First-principles data

We ran GFN1-xTB (tight binding) on SnSi3 (space group Pmmn) (-4.5% uniaxial strain along [010], other dimensions held) and found that its energy relative to the unstrained cell is 22.34 meV/atom and its uniaxial stress, positive in tension is -6.742 GPa.

We ran r²SCAN+rVV10 on trigonal AlGaTeS (space group P3m1) (-2.4% biaxial strain in the (0001) plane) and found that its energy relative to the unstrained cell is 11.40 meV/atom and its mean in-plane stress, positive in tension is -2.989 GPa.

When hexagonal-diamond germanium (+2% uniaxial strain along [1-100]) is calculated with vdW-DF3-opt2, the energy relative to the unstrained cell is 3.043 meV/atom and the uniaxial stress, positive in tension is 2.229 GPa.

When KAuC2 (space group P42/mmc) (-2.4% biaxial strain in the (001) plane) is calculated with PET-OMat-S (machine-learned potential), the energy relative to the unstrained cell is 19.53 meV/atom and the mean in-plane stress, positive in tension is -5.223 GPa.